Task: estimate the harmonic transition-state theory on rev-vdW-DF2 result for the decomposition of surface-bound CH3CHOH to surface-bound CH3CHO and hydrogen adatom on Ru(0001) (remark: this method missed its lab check on barriers).
Answer: log10 of the forward rate constant in s⁻¹ (200 °C) 7.9, log10 of the forward rate constant in s⁻¹ (300 °C) 8.9, log10 of the forward rate constant in s⁻¹ (400 °C) 9.5 and log10 of the backward rate constant in s⁻¹ (300 °C, per site at unit coverages) 3.2

Q: What does harmonic transition-state theory on r2SCAN+rVV10//rev-vdW-DF2 give for the reaction MoCl4* + H* → MoCl3* + HCl* on Mo(110) precovered with 10.7 H per nm² (1.12 nm² cell) (remark: the same calculation in rev-vdW-DF2 missed its lab check on clean surfaces' barriers; it may split as it lands; the barrier may be too high, as the path starts above the reactants' lowest state; only an estimate, as no saddle converged; may be too fast, as any rise to the separated fragments isn't counted)?
A: The log10 of the forward rate constant in s⁻¹ (200 °C, per site at unit coverages) is -16.1, the log10 of the forward rate constant in s⁻¹ (300 °C, per site at unit coverages) is -10.9 and the log10 of the forward rate constant in s⁻¹ (400 °C, per site at unit coverages) is -7.2.